With RPBE-D3//r2SCAN+rVV10, we obtain for MeOH adsorbed on bare α-quartz SiO2(0001), closed by siloxane bridges (coverage 0.70 per nm², intact) (remark: not checked against measurements) an adsorption energy (negative if bound) of -0.28 eV. With rev-vdW-DF2, we obtain for Ni(acac)2 adsorbed on Al/Ni-terminated NiAl(110) precovered with 2.4 CH3 per nm² (1.64 nm² cell, acac: acetylacetonate) (remark: this method missed its lab check on clean surfaces) an adsorption energy E$_{ads}$ (negative = bound) of -1.79 eV and a ΔE$_{ads}$ relative to the clean surface (positive = weaker adsorption) of -0.02 eV.